First-principles data

r²SCAN+rVV10 run on non-crystalline Ge₃₁Sb₁₁S₅₈ (remark: a learned potential made the glass) finished: average BEC of Ge = 2.38 e, average BEC of S = -1.69 e, average BEC of Sb = 2.51 e